Within rSCAN, tetragonal SnZrPb₂O₆ in P4mm is found to have a directionally averaged hole effective mass (harmonic mean) of 0.708 m_e.
monoclinic Al₂Ga₄P₅Sb in Pm was studied in RPBE+D3, where its directionally averaged hole effective mass (harmonic mean) equals 0.280 m_e.
hexagonal CaKCO₃F in P-6m2 (-1% biaxial strain in the (0001) plane) was studied in DFT (PBE) (remark: doubtful), where its directionally averaged hole effective mass (harmonic mean) equals 1.509 m_e.
Within r2SCAN meta-GGA, rhombohedral AlLu₂YN₄ in R3m is found to have a directionally averaged hole effective mass (harmonic mean) of 0.393 m_e.